Simulation summary

compound & system & theory & remark & result \\
\hline
HCOOH(ads) → CHOH(ads) + O(ads) on Ru(0001) at a CH2CHCHCH2 precoverage of 2.0 nm⁻² & 1.02 nm² cell & harmonic transition-state theory on RPBE//rev-vdW-DF2 & - & log10 of the forward rate coefficient in s⁻¹ at 200 °C 1.7; log10 of the forward rate coefficient in s⁻¹ at 300 °C 3.5; log10 of the forward rate coefficient in s⁻¹ at 400 °C 4.8 \\
the reaction cyclo[C(CH2CH3)(O)CHCHCHCH]* + O* → cyclo[C(CH2CH3)(O)CHCCHCH]* + OH* on Ir(100) & - & harmonic transition-state theory on r²SCAN+rVV10//rev-vdW-DF2 & the same calculation in rev-vdW-DF2 missed its lab check on barriers; the barrier may be too low, as DFT didn't follow the whole path & base-10 logarithm of the per-site forward rate constant in s⁻¹ at 200 °C and unit coverages -0.9; base-10 logarithm of the per-site forward rate constant in s⁻¹ at 300 °C and unit coverages 1.5; base-10 logarithm of the per-site forward rate constant in s⁻¹ at 400 °C and unit coverages 3.2; log10 of the reverse rate coefficient in s⁻¹ per surface site at 300 °C, for unit coverages of the reacting species 3.1 \\